r2SCAN+rVV10 run on RbK2AgO (rubidium potassium silver oxide) [No. 123] finished: absolute value of the nuclear quadrupole coupling constant of oxygen = 0.444 MHz, highest nuclear quadrupole resonance frequency of oxygen = 0.133 MHz
r²SCAN run on Zr2Co2In intermetallic [No. 127] (remark: metallic, and in good metals electrons carry most of the heat) finished: bulk modulus divided by modulus of rigidity = 2.00, longitudinal speed of sound = 5.07 km s⁻¹, transverse wave speed cT = 2.78 km s⁻¹, mean sound speed = 3.10 km s⁻¹, ΘD = 356 K, glass limit of κ_lat = 0.88 W m⁻¹ K⁻¹
r²SCAN run on TiTaCAs [No. 186] (remark: metallic, and in good metals electrons carry most of the heat) finished: bulk modulus divided by modulus of rigidity = 1.46, longitudinal speed of sound = 6.41 km s⁻¹, transverse wave speed cT = 3.83 km s⁻¹, mean sound speed = 4.24 km s⁻¹, ΘD = 528 K, glass limit of κ_lat = 1.4 W m⁻¹ K⁻¹
r²SCAN run on FeNiCuGe2 (iron nickel copper germanide) [No. 51] finished: largest magnetic moment from the spin density integrated over an atomic sphere = 2.21 μB, altermagnetic stabilisation energy, min E_other − min EAM = -298 meV per magnetic atom